[diffusion Monte Carlo on cohesion (with LDA's fixed nodes, against r2SCAN)] MgBeTe2 in Pna21: correction by diffusion Monte Carlo to the cohesive energy = -0.03 eV per atom